BaMnAsH (P4/nmm), transition: Néel | PBE linear response, mean field | mean-field Néel temperature T_N from linear-response theory: 1163 K
Fe4BP (Pmn21) | r2SCAN meta-GGA | total magnetic moment per atom: 1.37 μB per atom